DFT results

Compound  Symmetry  System  Functional  Result
EuNi2Ga3  Cmcm  -  r2SCAN  V/N 16.4 Å³/atom
DyFe4Al8  I4/mmm  -  r2SCAN  E_form -0.38 eV per atom
Ga2TeSe2  I41md  -  r2SCAN+rVV10  calculated density 4.98 g/cm³; decomposition energy (negative if stable) -10 meV atom⁻¹; atomization energy per atom 3.38 eV per atom
LaBiF6  Amm2  -  r2SCAN+rVV10  magnetic moment 0.00 μB/atom
Cd2GeSiP4  I-4  -  DD-RSH-CAM with spin-orbit coupling  theoretical band gap 2.09 eV
LiCaH3  R-3c  -  HSE06  theoretical band gap 3.53 eV
BeGeN2  Pna21  (120) surface  r2SCAN  ionization potential (IP) 5.49 eV
Ag4ZrSe4  I-42m  -  r2SCAN  rigidity modulus 14 GPa; Young's modulus (Y) 37 GPa
CrWTe4  P-6m2  -  r2SCAN+rVV10  maximum local moment m_max 2.85 Bohr magnetons; saturation magnetic polarisation Js 0.00 T; absolute DOS spin polarization at EF 0.00 %; energy advantage of parallel spin alignment over the best alternative arrangement -149.4 meV per magnetic atom
Li5GaF8  P4332  -  HSE06  theoretical lowest direct bandgap 8.99 eV; theoretical band-gap energy (incl. SOC) 8.97 eV
InNbO4 (indium orthoniobate)  P2/c  -  r2SCAN  rigidity modulus 68 GPa; Young's modulus (Y) 181 GPa
CuAl3As2Se2  P-4m2  (001) surface  r2SCAN  specific surface energy 0.31 J/m^2